{"formula": "surface reaction Al(N(CH3)3)_ad → Al_ad + N(CH3)3_ad on the (0001) facet of Ru", "xc": "rev-vdW-DF2", "remark": "this method puts whole depositions too far uphill", "reaction energy (each species adsorbed separately) [eV]": 0.30}
{"formula": "clean (001) surface of monoclinic WO3", "case": "ordered monolayer of the thiol C10H5F17S (R-SH → RS* + H*, R = 1H,1H,2H,2H-perfluorodecyl, H* on a surface anion), molecular coverage 1.84 nm⁻², 1 per periodic cell", "xc": "optB88-vdW on rev-vdW-DF2 geometries", "remark": "not checked against measurements; protons moved, so the layer isn't quite the equation's product", "reaction energy per molecule (from the uncoated surface and the gas, negative if favourable) [eV]": -2.19}